Simulation summary

formula & symmetry & system & theory & remark & result \\
\hline
Nb7C2N5 & Immm & -1% biaxial strain in the (010) plane & DFT (PBEsol) & - & density of states within about 0.4 eV of the Fermi level 0.434 states/eV per atom; energy relative to the unstrained cell 5.025 meV/atom; mean in-plane stress, positive in tension -7.497 GPa \\
CoPdAs & F-43m & - & HSE06 hybrid DFT & doubtful: it includes the strain energy of another functional's geometry & energy relative to the P4/nmm structure 274.7 meV/atom \\